DFT results

[HSE06] monoclinic GeSiS₃ (space group P2₁/c): computed minimum direct band gap = 2.926 eV
[HSE06] Ni3In2Bi (space group P-6m2), neutral Bi-on-Ni antisite, 36-atom cell: electronic DOS in a window of about ±0.4 eV centered on the Fermi energy = 0.355 states/eV per atom
[LAK] trigonal Mg₂MnBr₆ (space group P3̄1m): total magnetic moment per atom = 0.56 μ_B/atom
[HSE06] BaV2P4O14 (space group P-1), Cl substituting for O (site 5 of 7), 1 in 28: computed E_LUMO − E_HOMO = 0.212 eV, total magnetic moment per cell = 9 Bohr magnetons, largest local magnetic moment (spin contribution) = 2.074 Bohr magnetons
[PBEsol] monoclinic CoPdAs₆ (space group C2/m): E_form = -0.27 eV per atom
[PET-MAD-S 1.6 (machine-learned potential)] tetragonal Zn₂SnSe₄ (space group P4̄2m): C44 = 35.86 GPa, Poisson's ratio from the Hill-averaged bulk and shear moduli = 0.255, v_L (polycrystal) = 3.778 km s⁻¹, shear sound speed (polycrystalline) = 2.167 km s⁻¹, elastic Debye temperature θ_D = 243.1 K
[PBEsol] orthorhombic Mg₄La₂PtAg (space group Amm2): volume per atom = 23.6 Å^3/atom
[r2SCAN] trigonal Zr₃VIn₂C₂ (space group P3m1), (112̄0) facet, film 4.9 angstroms in thickness: electron work function = 3.53 eV
[r2SCAN] rhombohedral Mg₂Zn₅S₆Se (space group R3m), indium-on-zinc substitution (InZn) (site 5 of 5), on 1 of 15 sublattice sites (remark: doubtful: the moment doesn't fit the electron count, so bands are partly filled on this k-mesh): total magnetic moment per cell = 0.875 Bohr magnetons, largest local magnetic moment (spin contribution) = 0.231 Bohr magnetons
[PBEsol] tetragonal La₂Ni₃GaGe₄ (space group P4̄m2), neutral antisite germanium on the nickel sublattice (GeNi) (4-fold site), 30 atoms per supercell, pure elements as reference: defect formation enthalpy ΔH_f = 0.55 eV
[r2SCAN+SOC] orthorhombic Ba₂SrCl₆ (space group Immm): computed E_g = 5.96 eV
[HSE06+D3(BJ)] monoclinic HfZrS₂Te₂ (space group C2/m): computed E_g = 0.00 eV
[TASK] MgAgInSe3 (space group Cm): electron effective mass m* = 0.21 m0
[r2SCAN+D3(BJ)] hexagonal vanadium diselenide (VSe₂) (space group P6̄m2), arsenic-on-selenium substitution (As(Se)) (site 1 of 4), on 1 of 24 sublattice sites: electronic DOS in a window of about ±0.4 eV centered on the Fermi energy = 0.391 states/eV per atom, electron spin polarization in an energy window around E_F = 33.94 %, total magnetic moment per cell = 13 Bohr magnetons, largest local magnetic moment (spin contribution) = 1.285 Bohr magnetons
[r2SCAN] monoclinic InB₄P₅ (space group Cm), neutral antisite indium on the phosphorus sublattice (InP) (next to 3 B), 30 atoms per supercell, pure elements as reference: defect formation enthalpy ΔH_f = 3.35 eV
[WC] cubic Hf₄Ru₇Si₆ (space group Im3̄m), neutral ruthenium-site vacancy (VRu) (6-fold site), 34-atom supercell: electronic DOS in a window of about ±0.4 eV centered on the Fermi energy = 0.710 states/eV per atom
[r2SCAN] triclinic In₆AlP₅Sb₂ (space group P1), germanium-on-antimony substitution (GeSb) (site 1 of 2), on 1 of 4 sublattice sites: computed maximum bandgap in the neighbourhood of the Fermi energy = 0.219 eV, computed E_LUMO − E_HOMO = 0.000 eV
[r2SCAN] monoclinic CaY₂Cu₂Al₇ (space group C2/m), neutral carbon interstitial defect (Cᵢ), 36-atom supercell: maximum atomic displacement in the host lattice = 0.427 angstrom
[r2SCAN] orthorhombic SrMgPtGa₂ (space group Imm2): lattice parameter a = 4.372 angstrom, b-axis length = 4.400 angstrom, lattice parameter c = 11.10 angstrom, density = 6.941 g/cc, mean nearest-neighbour distance = 2.705 angstrom, minimum nearest-neighbour distance = 2.488 angstrom
[vdW-DF3-opt1] AuBi₂As, (112̄0)-oriented film, approximately 10 Å thick, indexed in the ordered unit cell, with Ag on the outermost Au sites: electronic DOS in a window of about ±0.2 eV centered on the Fermi energy = 0.440 states/eV per atom
[LDA] orthorhombic Ca₂HfThBr₁₂ (space group Pmm2): electron effective mass m* = 1.10 m0
[r2SCAN] CoCu₂Al, (112̄0)-oriented film, around 8 Å in thickness (remark: doubtful): electron work function = 4.41 eV
[r2SCAN] tetragonal CuAl₆ (space group I4/mmm): electronic DOS in a window of about ±0.2 eV centered on the Fermi energy = 0.331 states/eV per atom
[HISS] MnPbTeO6 (space group P312), (11-20) surface, 10.2 Å film (remark: not the ground state): total magnetic moment per atom = 0.33 μ_B/atom